Simulation summary

[r²SCAN+rVV10 with HSE06 band edges] single-layer MoSi₂N₄/Cd(101̄0) (remark: this method failed a lab check: a barrier's change between two contacts, against spectra): electron injection barrier = 0.336 eV, hole injection barrier = 2.04 eV
[r²SCAN+rVV10 with HSE06 band edges] tetragonal SrAu₂O₄(110) with a SiO₂(101) (P4₁2₁2) overlayer: valence band offset Ev(film) − Ev(substrate) = -1.26 eV, conduction band offset Ec(film) − Ec(substrate) = 3.16 eV
[r²SCAN+rVV10 with HSE06 band edges] R-3m TlBiS2(10-14) on Fm-3m PbSe(110): valence band offset Ev(film) − Ev(substrate) = -0.0436 eV, conduction band offset Ec(film) − Ec(substrate) = 0.0424 eV
[r²SCAN+rVV10 with HSE06 band edges] Pmc21 InGaN2(110) [wurtzite (10-10)] on P212121 BaSiO3(001): valence band offset Ev(film) − Ev(substrate) = 2.19 eV, conduction band offset Ec(film) − Ec(substrate) = -2.67 eV
[r²SCAN+rVV10] tetragonal AgAlTe₂(101) on a cubic GaN(110) substrate: ideal work of separation (W_sep) = 0.792 J m-2, shortest interatomic distance across the interface = 1.91 Å, interfacial dipole energy = 0.261 eV
[r²SCAN+rVV10] cubic Xe(111) on a trigonal BaMg₂Bi₂(0001) substrate: ideal work of separation (W_sep) = 0.151 J m-2, shortest interatomic distance across the interface = 3.62 Å, interfacial dipole energy = -0.309 eV
[r²SCAN] ZnMg₃Te₄ in P4̄3m, (221) face: surface energy = 0.5 J m-2
[r²SCAN+rVV10 with HSE06 band edges] cubic Pt(100)/rhombohedral CuGaO₂(011̄2) contact (remark: this method failed a lab check: a barrier's change between two metals on one substrate): electron injection barrier = 1.44 eV, hole injection barrier = 1.01 eV